First-principles data

With LAK on r²SCAN geometries, we obtain for InGaZnO$_{4}$:P (R3m, 11.1% substitution on the Zn site, [P] = 1.4×10²¹ cm⁻³) (Ga/Zn layer-ordered crystal, periodic neutral dopants on C$_{s}$ sites, pristine r2SCAN cell, no SOC) (remark: not checked against measurements; the host is distorted throughout the cell; another form is close in energy, and other methods may prefer it) a scattering potential of the dopant for conduction electrons (product of cell volume and r.m.s. matrix element, wave vector change 0.73 Å⁻¹, 1.51 eV from the band edge) of 35 eV Å³.
Calculations on Se-substituted 2H-MoS$_{2}$ (P63/mmc, 2.08% of S replaced, N_Se = 7.7×10²⁰ cm⁻³) (layered bulk, neutral dopants in a periodic supercell, undoped r2SCAN+rVV10 lattice parameters, without SOC) with r²SCAN on r²SCAN+rVV10 geometries (remark: not checked against measurements) yield a scattering potential of the dopant for conduction electrons (product of cell volume and r.m.s. matrix element, wave vector change 1.32 Å⁻¹, 0.00 eV from the band edge) of 19 eV Å³.
With HSE06 on r²SCAN geometries, we obtain for Bi-doped InSb (F-43m, 9.0×10²⁰ cm⁻³, 6.25% of Sb sites substituted) (regular array of uncharged dopant atoms, r2SCAN+rVV10-optimized cell of the undoped host, spin-orbit effects omitted) (remark: not checked against measurements) a scattering potential of the dopant for conduction electrons (product of cell volume and r.m.s. matrix element, wave vector change 0.96 Å⁻¹, 0.72 eV from the band edge) of 29 eV Å³.
Calculations on ZnSe (F-43m) with 6.25% of the Se atoms replaced by Cl (1.4×10²¹ cm⁻³) (periodic neutral impurities, r2SCAN lattice of the undoped host, spin-orbit coupling neglected) with HSE06 on r²SCAN geometries (remark: not checked against measurements) yield a scattering potential of the dopant for conduction electrons (product of cell volume and r.m.s. matrix element, wave vector change 1.11 Å⁻¹, 1.25 eV from the band edge) of 50 eV Å³.
With HSE06 on r²SCAN geometries, we obtain for S-doped AlAs (F-43m, 3.4×10²⁰ cm⁻³, 1.56% of As sites substituted) (periodic neutral impurities, r2SCAN lattice of the undoped host, spin-orbit coupling neglected) (remark: not checked against measurements) a scattering potential of the dopant for conduction electrons (product of cell volume and r.m.s. matrix element, wave vector change 1.11 Å⁻¹, 0.00 eV from the band edge) of 59 eV Å³.
With r²SCAN, we obtain for Se-doped AlAs (F-43m, 3.4×10²⁰ cm⁻³, 1.56% of As sites substituted) (periodic neutral impurities, r2SCAN lattice of the undoped host, spin-orbit coupling neglected) (remark: not checked against measurements) a scattering potential of the dopant for conduction electrons (product of cell volume and r.m.s. matrix element, wave vector change 1.11 Å⁻¹, 0.00 eV from the band edge) of 75 eV Å³.
Calculations on InGaZnO$_{4}$:Mn (R3m, 11.1% substitution on the In site, [Mn] = 1.4×10²¹ cm⁻³) (crystal with separate Ga and Zn layers, neutral dopants in a periodic supercell, undoped r2SCAN lattice parameters, without SOC) with HSE06 on r²SCAN geometries (remark: not checked against measurements) yield a scattering potential of the dopant for conduction electrons (product of cell volume and r.m.s. matrix element, wave vector change 0.73 Å⁻¹, 1.51 eV from the band edge) of 34 eV Å³.
Calculations on InP (F-43m) with 6.25% of the In atoms replaced by Tl (1.2×10²¹ cm⁻³) (regular array of uncharged dopant atoms, r2SCAN+rVV10-optimized cell of the undoped host, spin-orbit effects omitted) with HSE06 on r²SCAN geometries (remark: not checked against measurements) yield a scattering potential of the dopant for conduction electrons (product of cell volume and r.m.s. matrix element, wave vector change 1.07 Å⁻¹, 0.81 eV from the band edge) of 59 eV Å³.
Calculations on cubic SrTiO$_{3}$ (Pm-3m) with W/(W+Ti) = 12.5% (2.1×10²¹ cm⁻³) (periodic neutral impurities, r2SCAN lattice of the undoped host, spin-orbit coupling neglected) with HSE06 on r²SCAN geometries (remark: not checked against measurements) yield a scattering potential of the dopant for conduction electrons (product of cell volume and r.m.s. matrix element, wave vector change 0.80 Å⁻¹, 0.09 eV from the band edge) of 140 eV Å³.
Calculations on Ga-site-doped GaN (P63mc, [In]/([In]+[Ga]) = 2.78%, N_In = 1.2×10²¹ cm⁻³) (periodic neutral impurities, r2SCAN lattice of the undoped host, spin-orbit coupling neglected) with TASK on r²SCAN geometries (remark: not checked against measurements) yield a scattering potential of the dopant for conduction electrons (product of cell volume and r.m.s. matrix element, wave vector change 0.61 Å⁻¹, 1.21 eV from the band edge) of 45 eV Å³.
With r²SCAN, we obtain for ZnTe (F-43m) with 6.25% of the Te atoms replaced by I (1.1×10²¹ cm⁻³) (regular array of uncharged dopant atoms, r2SCAN+rVV10-optimized cell of the undoped host, spin-orbit effects omitted) (remark: not checked against measurements) a scattering potential of the dopant for conduction electrons (product of cell volume and r.m.s. matrix element, wave vector change 1.03 Å⁻¹, 0.39 eV from the band edge) of 27 eV Å³.
With r²SCAN, we obtain for In$_{2}$O$_{3}$ in the Ia-3 structure with 1.04% substitution of O by Cl (4.8×10²⁰ cm⁻³) (periodic neutral impurities, r2SCAN lattice of the undoped host, spin-orbit coupling neglected) (remark: not checked against measurements) a scattering potential of the dopant for conduction electrons (product of cell volume and r.m.s. matrix element, wave vector change 0.54 Å⁻¹, 0.99 eV from the band edge) of 15 eV Å³.
Calculations on MgZnO2 (Pmc21) with Al on 3.12% of the Mg sites (6.6×10²⁰ cm⁻³) (ordered alloy, periodic array of neutral dopants, at the undoped r2SCAN lattice, no spin-orbit coupling) with r²SCAN (remark: not checked against measurements) yield a scattering potential of the dopant for conduction electrons (product of cell volume and r.m.s. matrix element, wave vector change 0.56 Å⁻¹, 0.78 eV from the band edge) of 56 eV Å³.
Calculations on CdTe (F-43m) with I on 6.25% of the Te sites (9.0×10²⁰ cm⁻³) (periodic array of neutral dopants, at the undoped r2SCAN+rVV10 lattice, no spin-orbit coupling) with r²SCAN (remark: not checked against measurements) yield a scattering potential of the dopant for conduction electrons (product of cell volume and r.m.s. matrix element, wave vector change 0.96 Å⁻¹, 1.06 eV from the band edge) of 19 eV Å³.
With LAK on r²SCAN geometries, we obtain for rutile-phase GeO$_{2}$ (space group P42/mnm) with 6.25% of the Ge atoms replaced by Si (2.2×10²¹ cm⁻³) (periodic neutral impurities, r2SCAN lattice of the undoped host, spin-orbit coupling neglected) (remark: not checked against measurements) a scattering potential of the dopant for conduction electrons (product of cell volume and r.m.s. matrix element, wave vector change 0.90 Å⁻¹, 1.89 eV from the band edge) of 37 eV Å³.
With HSE06 on r²SCAN geometries, we obtain for cubic ZnS (F-43m) with Al/(Al+Zn) = 6.25% (1.6×10²¹ cm⁻³) (periodic neutral impurities, r2SCAN lattice of the undoped host, spin-orbit coupling neglected) (remark: not checked against measurements) a scattering potential of the dopant for conduction electrons (product of cell volume and r.m.s. matrix element, wave vector change 1.17 Å⁻¹, 1.21 eV from the band edge) of 6 eV Å³.
Calculations on Zn$_{2}$SnO$_{4}$ (P$_{4122}$) with a 3.12% W fraction on the Zn sublattice (7.7×10²⁰ cm⁻³) (periodically repeated neutral dopants, site with 6 O neighbors and point symmetry 2, r2SCAN lattice constants of the pristine host, no SOC) with LAK on r²SCAN geometries (remark: not checked against measurements) yield a scattering potential of the dopant for conduction electrons (product of cell volume and r.m.s. matrix element, wave vector change 0.63 Å⁻¹, 1.11 eV from the band edge) of 17 eV Å³.
Calculations on In-doped GaP (F-43m, 7.7×10²⁰ cm⁻³, 3.12% of Ga sites substituted) (periodic neutral impurities, r2SCAN lattice of the undoped host, spin-orbit coupling neglected) with r²SCAN (remark: not checked against measurements) yield a scattering potential of the dopant for conduction electrons (product of cell volume and r.m.s. matrix element, wave vector change 1.15 Å⁻¹, 0.03 eV from the band edge) of 8 eV Å³.
With TASK on r²SCAN geometries, we obtain for diamond (Fd-3m structure) in which bismuth substitutes for 1.56% of the carbon atoms (2.8×10²¹ impurities per cubic centimeter) (periodic neutral impurities, r2SCAN lattice of the undoped host, spin-orbit coupling neglected) (remark: not checked against measurements; its carriers are neither clearly free nor bound) a scattering potential of the dopant for conduction electrons (product of cell volume and r.m.s. matrix element, wave vector change 0.88 Å⁻¹, 0.00 eV from the band edge) of 15 eV Å³.
Calculations on Nb-doped α-Ga$_{2}$O$_{3}$ (R-3c) with 6.25% of the Ga sites substituted (2.6×10²¹ cm⁻³) (periodic neutral impurities, r2SCAN lattice of the undoped host, spin-orbit coupling neglected) with HSE06 on r²SCAN geometries (remark: not checked against measurements) yield a scattering potential of the dopant for conduction electrons (product of cell volume and r.m.s. matrix element, wave vector change 0.86 Å⁻¹, 1.91 eV from the band edge) of 17 eV Å³.
Calculations on Al-doped GaAs (F-43m, 6.9×10²⁰ cm⁻³, 3.12% of Ga sites substituted) (periodic neutral impurities, r2SCAN lattice of the undoped host, spin-orbit coupling neglected) with LAK on r²SCAN geometries (remark: not checked against measurements) yield a scattering potential of the dopant for conduction electrons (product of cell volume and r.m.s. matrix element, wave vector change 0.96 Å⁻¹, 0.42 eV from the band edge) of 28 eV Å³.